{"compound": "monoclinic hafnium(IV) oxide", "space_group": "P21/c", "system": "nearest-neighbor In_Hf–S_O pair", "method": "hybrid DFT (HSE06)", "remark": "a level of In_Hf–S_O may be missing", "binding energy (positive if they attract) (Fermi level at mid-gap) [eV]": 0.69, "binding energy (positive if they attract) (Fermi level at the conduction band's bottom) [eV]": 0.57, "binding energy (positive if they attract) (between neutral defects) [eV]": 1.77}
{"compound": "monoclinic zirconium(IV) oxide", "space_group": "P21/c", "system": "nearest-neighbor C_O–Y_Zr pair", "method": "DFT (r2SCAN)", "remark": "C_O–Y_Zr(+5) may not be converged; C_O(+6) may not be converged", "binding energy (positive if they attract) (C_O(+6) + Y_Zr(-1) → C_O–Y_Zr(+5)) [eV]": 1.42}